| Compound | Symmetry | Case | Method | Surface formation energy [J m-2] |
|---|---|---|---|---|
| ordered W0.5Mo0.5 (1 3 0) surface | Cmmm, no. 65 | - | r²SCAN | 3.57 |
| Zr-Zn-In compound Zr2Zn2In | P4/mbm, no. 127 | (0 0 1) surface | r²SCAN | 1.62 |